First-principles data

Compound, Space group, Theory, Magnetization M [Bohr magnetons per atom]
TlFeCl6, #148, r2SCAN+U, 0.00
NpF4, #5, DFT (r2SCAN), 0.00
Zr5Pb3Sn, P63/mcm, DFT (r2SCAN), 0.00
SrPt3Be2, #191, DFT (r2SCAN), 0.00
double perovskite La2ZnTiO6, -, DFT (r2SCAN), 0.00
Pb(OH)3, #1, DFT (r2SCAN), 0.00
Cu2ZnMn2Se4, #42, DFT (r2SCAN), 0.00
BaGeBr4, P21, r2SCAN+rVV10, 0.00